Relaxed structures from a DFT study of these cases:
- an O vacancy with added F near the interface of amorphous Al2O3 on β-Ga2O3(-201)
- an O vacancy near the interface of amorphous Al2O3 on β-Ga2O3(-201)

They can include metastable forms and reference structures, such as a clean host or a free molecule. Learned potentials proposed many of the starting structures, and made any amorphous part.

A periodic cell (Al48FGa60O161, charge +1), relaxed in HSE06:
270
Lattice="10.5862 0 0 0.3246 10.5813 0 0 0 25.3893" pbc="T T T"
Al 0.429 9.926 0.016
Ga 5.922 8.665 0.095
Ga 3.641 6.668 0.225
Ga 9.922 2.267 0.336
Ga 7.734 0.092 0.438
Ga 1.664 4.268 0.429
O 5.41 6.943 0.784
O 3.329 4.886 0.863
O 8.43 3.211 0.972
O 7.565 9.025 1.028
O 9.504 0.51 1.099
O 0.944 2.719 1.113
O 0.369 5.531 1.096
O 4.744 9.964 1.097
O 6.595 1.402 1.237
O 3.848 1.925 1.249
O 6.078 4.092 1.243
O 8.394 6.072 1.176
O 2.585 7.729 1.281
O 10.456 8.529 1.32
O 1.789 10.457 1.312
Ga 4.283 3.791 2.126
Ga 6.372 5.911 2.056
Ga 2.06 1.623 2.235
Ga 8.662 8.079 2.223
Ga 3.195 9.303 2.163
Ga 1.034 7.246 2.26
Ga 5.028 0.79 2.424
Ga 7.216 2.884 2.479
Ga 9.361 5.132 2.564
Ga 10.817 10.149 2.611
O 2.718 3.23 3.173
O 4.894 5.333 3.185
O 7.097 7.357 3.158
O 3.28 0.395 3.3
O 5.48 2.518 3.342
O 7.694 4.598 3.335
O 9.872 6.812 3.303
O 2.033 6.06 3.431
O 4.268 8.197 3.413
O 1.459 8.871 3.41
O 9.221 9.517 3.422
O 0.579 1.119 3.452
O 8.321 1.786 3.544
O 10.466 3.941 3.468
O 6.437 10.255 3.501
Ga 3.739 6.526 3.992
Ga 5.961 8.543 4.03
Ga 1.605 4.385 4.056
Ga 7.757 0.144 4.165
Ga 9.979 2.296 4.158
Ga 3.184 0.526 5.171
Ga 5.362 2.653 5.21
Ga 7.551 4.769 5.21
Ga 9.749 6.913 5.201
Ga 1.369 8.979 5.259
O 4.888 0.958 5.705
O 7.072 3.079 5.722
O 9.268 5.209 5.682
O 0.858 7.296 5.74
O 3.063 9.433 5.742
O 1.467 4.491 5.914
O 6.41 5.965 5.946
O 3.652 6.615 5.882
O 5.852 8.713 5.902
O 7.676 0.284 5.995
O 2.049 1.721 5.965
O 9.861 2.41 5.989
O 4.215 3.848 5.951
O 8.591 8.086 5.96
O 10.778 10.185 5.984
Ga 0.495 1.149 6.996
Ga 8.09 2.045 7.027
Ga 2.665 3.262 6.975
Ga 10.28 4.157 6.993
Ga 4.846 5.39 6.951
Ga 1.894 6.249 6.974
Ga 7.037 7.503 6.973
Ga 4.086 8.365 6.962
Ga 9.22 9.615 7.006
Ga 6.243 10.498 6.989
O 9.305 0.799 8.007
O 6.525 1.47 7.991
O 0.905 2.916 7.993
O 8.71 3.601 7.987
O 3.087 5.03 7.986
O 0.325 5.685 7.978
O 5.272 7.134 7.979
O 2.515 7.797 7.958
O 7.449 9.252 7.996
O 4.699 9.91 7.971
O 1.538 0.07 8.212
O 3.715 2.197 8.201
O 5.889 4.327 8.205
O 8.085 6.432 8.204
O 10.268 8.533 8.214
Ga 3.229 0.519 8.772
Ga 5.387 2.661 8.8
Ga 7.565 4.779 8.811
Ga 9.769 6.865 8.805
Ga 1.374 8.974 8.785
Ga 9.203 0.91 9.875
Ga 0.797 3.041 9.864
Ga 2.986 5.149 9.867
Ga 5.179 7.251 9.857
Ga 7.354 9.364 9.869
O 0.318 1.352 10.398
O 2.501 3.463 10.396
O 4.682 5.579 10.422
O 6.874 7.679 10.412
O 9.05 9.803 10.407
O 3.129 0.635 10.627
O 8.045 2.111 10.636
O 10.223 4.237 10.631
O 4.014 8.435 10.623
O 1.263 9.088 10.638
O 6.194 10.571 10.618
O 5.3 2.771 10.657
O 7.48 4.893 10.672
O 1.834 6.335 10.667
O 9.676 6.988 10.663
Ga 1.36 0.279 11.636
Ga 4.648 9.982 11.629
Ga 6.487 1.528 11.651
Ga 3.538 2.411 11.672
Ga 8.673 3.656 11.66
Ga 5.703 4.53 11.717
Ga 0.266 5.762 11.689
Ga 7.896 6.631 11.72
Ga 2.463 7.869 11.667
Ga 10.092 8.736 11.675
O 1.986 1.813 12.63
O 10.706 10.293 12.62
O 4.739 1.174 12.718
O 6.936 3.3 12.738
O 4.128 3.962 12.658
O 6.324 6.072 12.695
O 8.526 8.181 12.655
O 2.884 9.61 12.668
O 7.527 0.448 12.839
O 9.72 2.58 12.833
O 9.126 5.414 12.775
O 0.691 7.535 12.786
O 5.688 8.91 12.834
O 1.305 4.676 12.855
O 3.47 6.841 12.952
Ga 9.223 0.904 13.352
Ga 0.827 3 13.395
Ga 7.369 9.355 13.415
Ga 2.97 5.149 13.463
Ga 5.166 7.272 13.469
Al 2.811 9.725 14.438
Al 4.685 1.204 14.523
Al 6.9 3.375 14.538
Al 9.158 5.482 14.602
Al 0.579 7.633 14.603
O 4.467 10.147 14.945
O 6.314 1.753 15.004
O 1.314 0.232 15.149
O 8.56 3.862 15.083
O 0.207 5.966 15.118
O 9.102 0.975 15.188
O 0.752 2.893 15.219
O 5.682 4.524 15.214
O 2.183 8.228 15.157
O 2.891 5.029 15.269
O 8.034 6.666 15.317
O 5.357 7.368 15.31
O 7.28 9.485 15.254
O 3.544 2.3 15.364
O 10.005 8.746 15.398
Al 6.454 6.066 15.921
Al 1.876 1.699 16.006
Al 7.328 0.659 16.11
Al 4.081 3.888 16.107
Al 9.665 2.714 16.212
Al 5.584 9.047 16.166
Al 10.517 10.343 16.172
Al 1.387 5.149 16.449
Al 8.48 8.284 16.421
Al 2.365 8.304 16.958
O 5.67 0.114 17.07
O 0.132 1.358 17.124
O 7.996 2.23 17.083
O 10.513 4.158 17.184
O 8.744 10.188 17.228
O 1.53 6.778 17.345
O 6.769 8.06 17.33
O 3.973 9.04 17.264
O 2.686 4.181 17.444
O 6.948 5.232 17.388
O 2.63 1.022 17.547
O 1.06 9.44 17.452
O 5.119 3.503 17.673
O 9.329 7.178 17.702
Al 4.12 0.133 17.922
Al 6.995 3.391 18.084
Al 1.107 0.407 18.271
Al 8.224 5.931 18.348
Al 3.844 4.101 18.734
Al 0.347 7.4 18.672
Al 7.81 0.536 18.799
Al 10.239 4.095 18.911
O 8.488 4.248 18.975
Al 6.646 8.253 19.099
O 6.647 1.913 19.186
O 10.731 5.731 19.554
O 2.14 7.888 19.636
O 4.394 0.435 19.68
O 4.21 5.538 19.688
O 7.495 6.786 19.712
O 4.95 8.323 19.723
O 7.569 9.614 19.681
O 1.189 0.165 19.944
O 9.159 0.66 19.884
O 0.48 2.867 19.869
O 10.335 8.561 19.91
O 3.522 2.935 20.026
Al 3.641 7.154 20.122
Al 5.25 2.056 20.311
Al 1.961 3.056 20.823
Al 1.265 9.086 20.825
Al 9.073 9.564 20.818
Al 4.427 9.696 20.792
Al 10.549 1.263 20.868
O 5.856 3.702 21.027
Al 0.355 5.807 21.297
Al 5.051 5.275 21.361
Al 8.003 6.462 21.377
O 1.691 4.644 21.68
O 9.268 5.212 21.835
O 4.108 6.844 21.816
O 2.93 9.422 21.772
O 8.67 7.991 21.907
O 10.64 10.207 21.895
O 5.445 1.471 22.02
O 1.576 1.817 21.961
O 0.922 7.302 22.007
O 6.43 6.225 22.08
O 5.547 9.312 22.094
O 9.493 2.167 22.241
O 8.166 10.476 22.287
Al 6.192 0.041 22.744
Al 5.662 3.13 22.806
O 4.322 4.401 22.806
Al 5.493 7.632 22.813
Al 8.945 3.723 22.886
Al 9.315 0.543 23.123
Al 2.673 4.752 23.177
O 7.27 3.696 23.563
Al 8.623 8.267 23.647
Al 3.113 9.425 23.558
Al 1.746 1.723 23.679
Al 0.979 7.369 23.731
O 6.915 7.957 23.985
O 3.074 0.549 24.114
O 2.076 3.404 24.17
O 2.194 6.125 24.23
O 9.865 7.021 24.245
O 4.275 8.17 24.194
O 1.524 8.959 24.26
O 0.204 1.058 24.357
F 8.175 1.477 24.445
O 9.835 4.115 24.402
O 9.412 9.703 24.384
O 5.343 2.464 24.471
O 6.24 10.499 24.514
Al 4.531 1.01 25.161
Al 6.826 3.088 25.272
Al 9.587 5.632 25.295

A periodic cell (Al48FGa60O161, charge +1), relaxed in HSE06:
270
Lattice="10.5862 0 0 0.3246 10.5813 0 0 0 25.3893" pbc="T T T"
Al 0.453 9.948 0.023
Ga 5.953 8.687 0.117
Ga 3.666 6.688 0.226
Ga 7.791 0.121 0.413
Ga 9.973 2.31 0.398
Ga 1.706 4.296 0.413
O 3.381 4.89 0.843
O 5.432 6.971 0.795
O 7.578 9.082 1.044
O 9.54 0.54 1.115
O 6.741 1.58 1.098
O 1.046 2.722 1.095
O 0.388 5.535 1.059
O 4.755 9.991 1.092
O 6.14 4.108 1.208
O 8.386 6.149 1.17
O 3.896 1.92 1.269
O 2.588 7.723 1.282
O 10.473 8.543 1.312
O 1.814 10.46 1.316
O 8.806 3.408 1.364
Ga 4.309 3.816 2.147
Ga 6.426 5.938 2.062
Ga 8.682 8.043 2.195
Ga 3.182 9.295 2.172
Ga 2.072 1.634 2.264
Ga 1.026 7.22 2.257
Ga 4.988 0.816 2.467
Ga 7.29 2.923 2.476
Ga 9.375 4.984 2.479
Ga 10.825 10.14 2.617
O 2.765 3.233 3.196
O 4.923 5.352 3.167
O 7.109 7.395 3.161
O 3.277 0.399 3.318
O 5.523 2.527 3.317
O 9.889 6.751 3.26
O 7.667 4.653 3.353
O 2.068 6.053 3.421
O 4.281 8.216 3.404
O 1.471 8.863 3.408
O 9.235 9.497 3.421
O 0.591 1.116 3.453
O 10.518 3.946 3.546
O 6.455 10.289 3.459
O 8.327 1.783 3.576
Ga 3.763 6.539 3.985
Ga 5.973 8.574 4.017
Ga 1.644 4.391 4.082
Ga 7.78 0.133 4.162
Ga 9.996 2.296 4.167
Ga 9.757 6.896 5.15
Ga 3.186 0.531 5.196
Ga 5.383 2.661 5.2
Ga 7.561 4.784 5.216
Ga 1.374 8.972 5.26
O 4.903 0.963 5.686
O 7.083 3.089 5.729
O 9.273 5.214 5.707
O 0.859 7.288 5.728
O 3.068 9.432 5.74
O 4.229 3.85 5.945
O 1.494 4.502 5.937
O 3.667 6.623 5.875
O 8.611 8.074 5.947
O 5.867 8.729 5.888
O 7.683 0.274 5.992
O 2.053 1.73 5.971
O 9.868 2.407 6.001
O 6.413 5.974 5.951
O 10.789 10.186 5.982
Ga 0.497 1.152 7.003
Ga 8.102 2.047 7.025
Ga 2.677 3.27 6.983
Ga 10.286 4.161 7.001
Ga 4.854 5.395 6.951
Ga 1.896 6.25 6.972
Ga 7.053 7.506 6.962
Ga 4.094 8.365 6.957
Ga 9.231 9.605 6.995
Ga 6.255 10.499 6.981
O 9.31 0.795 8.006
O 6.533 1.47 7.985
O 0.913 2.919 7.998
O 8.719 3.598 7.999
O 3.104 5.038 7.988
O 0.339 5.685 7.992
O 5.278 7.145 7.975
O 2.519 7.8 7.951
O 7.456 9.247 7.989
O 4.705 9.918 7.958
O 1.546 0.072 8.211
O 3.726 2.198 8.199
O 5.896 4.33 8.206
O 8.089 6.436 8.208
O 10.275 8.534 8.213
Ga 3.236 0.522 8.771
Ga 5.399 2.663 8.796
Ga 7.572 4.782 8.811
Ga 9.775 6.867 8.801
Ga 1.38 8.976 8.782
Ga 9.204 0.912 9.872
Ga 0.798 3.046 9.866
Ga 2.99 5.153 9.867
Ga 5.182 7.255 9.852
Ga 7.357 9.365 9.862
O 0.319 1.355 10.398
O 2.503 3.467 10.395
O 4.685 5.585 10.423
O 6.874 7.684 10.414
O 9.05 9.806 10.406
O 3.131 0.638 10.625
O 8.046 2.113 10.634
O 10.224 4.239 10.634
O 4.015 8.44 10.619
O 1.265 9.091 10.635
O 6.195 10.572 10.611
O 5.303 2.773 10.654
O 7.481 4.896 10.672
O 1.837 6.339 10.667
O 9.677 6.992 10.661
Ga 1.36 0.282 11.634
Ga 6.488 1.53 11.646
Ga 4.649 9.985 11.625
Ga 3.539 2.414 11.669
Ga 8.673 3.659 11.659
Ga 5.705 4.533 11.714
Ga 0.266 5.767 11.687
Ga 7.897 6.634 11.717
Ga 2.464 7.873 11.663
Ga 10.091 8.738 11.671
O 1.986 1.816 12.628
O 10.706 10.295 12.618
O 4.738 1.175 12.714
O 6.934 3.301 12.735
O 4.129 3.966 12.655
O 6.325 6.075 12.696
O 8.527 8.183 12.655
O 2.882 9.613 12.666
O 7.525 0.45 12.836
O 9.718 2.583 12.832
O 9.124 5.418 12.774
O 0.689 7.539 12.784
O 5.687 8.915 12.832
O 1.304 4.681 12.853
O 3.469 6.846 12.95
Ga 9.221 0.906 13.348
Ga 0.825 3.005 13.39
Ga 7.369 9.357 13.412
Ga 2.97 5.153 13.458
Ga 5.165 7.276 13.464
Al 2.804 9.727 14.435
Al 4.679 1.207 14.518
Al 6.895 3.377 14.534
Al 9.151 5.487 14.598
Al 0.57 7.638 14.598
O 4.459 10.15 14.942
O 6.307 1.755 15
O 1.306 0.236 15.144
O 8.553 3.867 15.078
O 0.2 5.971 15.116
O 9.095 0.977 15.184
O 0.746 2.9 15.216
O 5.676 4.524 15.211
O 2.173 8.231 15.155
O 2.886 5.035 15.265
O 8.028 6.67 15.317
O 5.352 7.371 15.307
O 7.275 9.488 15.252
O 3.538 2.304 15.358
O 9.996 8.749 15.398
Al 6.447 6.066 15.914
Al 1.868 1.704 15.999
Al 7.321 0.664 16.105
Al 4.072 3.893 16.101
Al 9.656 2.72 16.206
Al 5.577 9.049 16.161
Al 10.509 10.348 16.167
Al 1.376 5.154 16.444
Al 8.469 8.288 16.419
Al 2.351 8.306 16.955
O 5.659 0.117 17.064
O 0.12 1.363 17.119
O 7.987 2.239 17.073
O 10.5 4.165 17.18
O 8.732 10.195 17.23
O 1.514 6.781 17.347
O 6.761 8.069 17.332
O 3.96 9.04 17.258
O 2.674 4.186 17.437
O 6.935 5.241 17.388
O 1.05 9.446 17.449
O 2.62 1.027 17.539
O 5.107 3.51 17.67
O 9.314 7.186 17.706
Al 4.106 0.132 17.908
Al 6.984 3.398 18.074
Al 1.097 0.414 18.264
Al 8.208 5.94 18.353
Al 3.831 4.114 18.727
Al 0.331 7.406 18.676
Al 7.798 0.538 18.797
Al 10.22 4.101 18.905
O 8.469 4.252 18.973
Al 6.635 8.263 19.099
O 6.636 1.915 19.172
O 10.694 5.738 19.56
O 2.12 7.896 19.633
O 4.377 0.438 19.665
O 4.195 5.553 19.679
O 7.476 6.793 19.72
O 4.937 8.334 19.719
O 7.554 9.623 19.691
O 1.172 0.175 19.938
O 9.14 0.668 19.889
O 0.462 2.871 19.859
O 10.318 8.572 19.914
O 3.503 2.941 20.011
Al 3.624 7.169 20.117
Al 5.229 2.055 20.277
Al 1.944 3.063 20.81
Al 1.25 9.1 20.816
Al 9.062 9.58 20.825
Al 4.419 9.707 20.789
Al 10.534 1.276 20.863
O 5.83 3.707 21.006
Al 5.04 5.293 21.346
Al 0.316 5.803 21.304
Al 7.985 6.476 21.386
O 1.664 4.651 21.662
O 4.101 6.861 21.808
O 2.917 9.423 21.76
O 9.226 5.209 21.855
O 8.652 8.009 21.911
O 10.631 10.22 21.899
O 5.421 1.461 21.984
O 1.568 1.824 21.95
O 0.899 7.293 22.012
O 6.417 6.228 22.098
O 5.535 9.32 22.097
O 9.483 2.185 22.236
O 8.165 10.504 22.313
Al 6.181 0.052 22.739
Al 5.581 3.117 22.759
O 4.288 4.416 22.769
Al 5.481 7.643 22.819
Al 8.878 3.709 22.907
Al 9.33 0.575 23.136
Al 2.646 4.771 23.152
Al 3.09 9.408 23.544
O 7.176 3.63 23.582
Al 1.74 1.734 23.669
Al 0.963 7.363 23.736
Al 8.618 8.292 23.65
O 6.909 7.989 23.989
O 3.038 0.525 24.107
O 2.052 3.424 24.144
O 2.186 6.126 24.229
O 9.847 7.035 24.244
O 4.263 8.17 24.195
O 1.508 8.955 24.256
O 0.225 1.062 24.363
O 5.147 2.453 24.41
O 9.742 4.108 24.425
O 9.398 9.737 24.403
F 8.3 1.58 24.491
O 6.247 10.545 24.514
Al 4.465 0.959 25.16
Al 6.584 3.026 25.229
Al 9.566 5.646 25.299
